crystal, symmetry, case, method, remark, result
HfZrO4, Pc, "Ti on Hf's site next to interstitial H, polar orthorhombic phase, Hf and Zr in alternate (001) planes, charge -3, spin 1, about C1 symmetry", DD-PBE0 on HSE06 geometries, -, spin population summed over all H atoms 0.02 electrons; spin population summed over all Hf atoms 0.03 electrons; spin population summed over all O atoms 0.23 electrons; spin population summed over all Ti atoms 1.64 electrons; spin population summed over all Zr atoms 0.08 electrons
gaseous Se(NH2)(NHtBu), -, name: amido(tert-butylamido)selenium, ωB97X-D3(BJ), -, q_Hirshfeld(Se) 0.12 e; total Hirshfeld charge of the coordinated NH2 group -0.06 e; Hirshfeld charge of the NHtBu ligand -0.07 e
the third transition state in the aqueous cleavage of the Si-Si bond of SiH2-SiH2 in the ring SiH2(SiH2)5 (a cluster model of amorphous silicon) by OH⁻, -, "3 further explicit waters, etchant at 1 mol/L, associative path; at this point: H transfer", ωB97M-V/SMD//B3LYP-D4, -, IAO-derived partial atomic charge on the Si being displaced -0.12 e
gas-phase reaction [Ti(CF3)4]2 → 2 Ti(CF3)4, -, -, a collision-limit estimate on ωB97M-V//PBE0-D3(BJ), "not checked against measurements; the functionals disagree widely; a species has a lower, rearranged form", "log10 k_∞ (s⁻¹), upper bound, 200 °C 0.3; log10 k_∞ (s⁻¹), upper bound, 300 °C 4.0; log10 k_∞ (s⁻¹), upper bound, 400 °C 6.5"